Simulation summary

(110)-oriented CuAu-I-type MnNi surface by DFT-PBE -> specific surface energy 2.27 J/m²
double perovskite LiLa2NbO6 by DD-r2SCANH with spin-orbit coupling -> calculated energy gap 5.88 eV
Ca/1-layer CdS/InP(110) stack by LDA -> Schottky barrier to the conduction band 0.196 eV, W_sep 1.29 J/m²
orthorhombic ScMg2Al20 (space group No. 65) by DFT-r2SCAN -> ρ 2.75 g/cm^3, E_compound − E_competing phases 40 meV atom⁻¹, cohesive energy per atom 3.49 eV/atom, DOS at EF 0.39 per eV per atom
α-zinc phosphide, start: r²SCAN by G0W0 from r2SCAN -> minimum over k of Ec(k) − Ev(k) in r2SCAN-based G0W0 1.21 eV, Eg,dir − Eg (G0W0 on r2SCAN) 0.00 eV; vs experiment: band gap = 1.5 eV
trigonal TiNb5B6S6 (space group No. 157), compare: mixture by LDA against the same mixture -> LDA energy relative to the mixture of competing phases 30 meV atom⁻¹
LiMgPtSb (space group F-43m), (110) surface by r2SCAN+rVV10 -> workfunction 2.62 eV
Zr4P5Se3 (space group P4mm) by r2SCAN+rVV10 -> modulus of rigidity (G) 64 GPa, Young's modulus 162 GPa
(101)-oriented orthorhombic GaZrSe surface (space group No. 62) by r2SCAN+rVV10 -> workfunction 3.77 eV
La2Rh2Ga (space group C2/c), (11-1) surface by PET-MAD -> MLIP molecular adsorption energy of N2 (MLIP-relaxed structures) -1.45 eV
rhombohedral Sc2CCl2 (space group No. 166) by optB88-vdW -> ρ 3.18 g/cm^3
SiO2: α-quartz with 1 N and 3 O added, in charge state −1, structure 5fa70c by DFT-r2SCAN -> net change in energy since the start -8.38 eV